Calculated properties

Crystal	Symmetry	Case	Theory	Remark	Result
SnB₂S₄(110) slab	P2₁/c	outermost layer SnB, subsurface SnS	r²SCAN	-	outer atoms move out from slab middle (B) -0.58 Å; outer atoms move out from slab middle (Sn) 0.07 Å
AuSbO₃	C2/m	Au vacancy defect (VAu), chemical potential limit: equilibrium with host decomposition phases	r2SCAN with HSE06 band edges	further charges may be stable; The perfect crystal gains by a distortion that a defect or a carrier set off in another calculation, so it is probably unstable at 0 K, and these numbers are for the undistorted form	formation energy with Fermi level at valence band top (charge -1) 0.22 eV
AgInSeS	Cc	F on the Se site (FSe), defect formation energy minimized over growth conditions	r2SCAN+rVV10 with HSE06 band edges	-	formation energy with Fermi level at valence band top (charge +1) 0.48 eV; formation energy with Fermi level at valence band top (charge 0) 1.68 eV; formation energy with Fermi level at valence band top (charge -1) 2.91 eV
Sr₃Cr₂MoO₉(011̄1) slab	P3̄m1	outermost layer Cr₂MoO₆, subsurface Sr₃O₃ and, on the other side, outermost layer Sr₃O₃, subsurface Cr₂MoO₆	r2SCAN+U	-	mean surface energy 1.33 J/m²; filled surface states above valence top 0.43 eV; mean tensile surface stress averaged over directions 2.0 N/m
Zn2GeSiP4	I-4	As on Si's site	r2SCAN with HSE06 band edges	-	emission width at 300 K (hole capture at charge 0) 0.25 eV
β-Ga₂O₃	C2/m	native Ga interstitial complexed with S on the O site (Gaᵢ–S(O))	HSE	S_O–Ga_i(+7) may not be converged; S_O(+4) may not be converged; the host may rearrange around S_O(+4)	binding energy (positive if they attract) (S_O(+4) + Ga_i(+3) → S_O–Ga_i(+7)) -2.48 eV
hafnon (HfSiO₄)	-	Si vacancy defect complexed with Ti on the Hf site (VSi–TiHf)	r²SCAN	the host may rearrange around Ti_Hf–v_Si(+1); a lower state of Ti_Hf–v_Si(+1) may be missing; Ti_Hf–v_Si(0) can rearrange into a lower defect; the host may rearrange around Ti_Hf–v_Si(0); Ti_Hf–v_Si can rearrange into a lower defect	metastable transition level above valence band (+1/0) 1.63 eV
GaMoO4	I41md	(110) surface, ending in half a plane of O over half a plane of O, GaMo, 2 O, 2 O and GaMo	r2SCAN+U	-	surface energy 1.23 J/m²
Zn2SnGeN4	I-4	(001) surface, ending in Sn (out of ZnSn) over 2 N, from the bulk band edges	r²SCAN	-	ionization potential 5.35 eV
MgZnO₂	Pmc2₁	Al on the Mg site (AlMg), defect formation energy minimized over growth conditions	r2SCAN with HSE06 band edges	-	formation energy with Fermi level at valence band top (charge +1) -3.01 eV; formation energy with Fermi level at valence band top (charge 0) 0.77 eV
Bi₂OS₂	P4/nmm	native S interstitial (Sᵢ)	r2SCAN+rVV10 with HSE06 band edges	-	zero phonon line (hole capture at charge +3) 0.71 eV; relaxation energy (hole capture at charge +3) 0.52 eV; mean phonon energy (hole capture at charge +3) 33 meV; classical barrier to nonradiative capture (hole capture at charge +3) 0.02 eV
ZnFeIrO₆	P3̄1c	-	r²SCAN	-	computed band gap 0.35 eV
SrAu4Cd2	I4/mmm	(211) surface, ending in Au over Cd	r²SCAN	-	work function 3.86 eV
DyPtSb	F-43m	As on Sb's site, in the growth that favours it most	r2SCAN with HSE06 band edges	-	formation energy with Fermi level in mid gap 0.40 eV
wurtzite GaN	P6₃mc	Li on the Ga site complexed with Cd on the Ga site (LiGa–CdGa)	r²SCAN	-	metastable transition level above valence band (-1/-2) 0.64 eV
GeₓMg₁₋ₓTe (x = 0.933)	R3m	random solid solution	HSE	-	computed band gap 0.93 eV
Zn₃Sb₂(110) slab	C2/m	outermost layer Sb, subsurface Zn	r2SCAN+rVV10	-	tensile surface stress averaged over directions 0.4 N/m
gurimite (Ba₃V₂O₈)	-	Cl on the O site (Cl(O)), on the 6c site with fractional coordinates (0, 0, 0.33)	r2SCAN with HSE06 band edges	further charges may be stable	transition level above valence band (+1/0) 3.58 eV; transition level below conduction band (+1/0) 1.80 eV
Al3O3N	R-3m	interstitial N	r2SCAN with HSE06 band edges	further charges may be stable	transition level above valence band (+3/+2) 0.38 eV; transition level below conduction band (+3/+2) 5.48 eV; transition level above valence band (+2/+1) 1.14 eV; transition level below conduction band (+2/+1) 4.72 eV; transition level above valence band (+1/0) 2.51 eV; transition level below conduction band (+1/0) 3.34 eV
Ga₂SiSe	I4̄2d	Mg on the Ga site (MgGa), defect formation energy minimized over growth conditions	r2SCAN with HSE06 band edges	-	formation energy with Fermi level at valence band top (charge 0) 2.19 eV; formation energy with Fermi level at valence band top (charge -1) 2.55 eV
La₃AgSiS₇	P6₃	Ag-on-La antisite (AgLa), defect formation energy minimized over growth conditions	r2SCAN with HSE06 band edges	-	formation energy with Fermi level in mid gap 0.99 eV
3C-SiC	-	vacancy-assisted diffusion of substitutional B on Si sites, neutral charge state, unpaired electrons: 1	RPA+ on r2SCAN's orbitals	r2SCAN's gap at that k-point is only 0.42 eV in one structure, and the RPA is unsure at small gaps; The program warned of lost_moment; this method missed its lab check	migration barrier (in all three dimensions) 7.69 eV
wolframite-type ScTaO₄	P2/c	Sc vacancy defect (VSc)	r2SCAN with HSE06 band edges	further charges may be stable	zero phonon line (electron capture at charge +1) 4.04 eV; relaxation energy (electron capture at charge +1) 3.17 eV
Sr3CoRuO6	C2/c	(110) surface, ending in O over Co, from the bulk band edges	r2SCAN+U	-	ionization potential 3.18 eV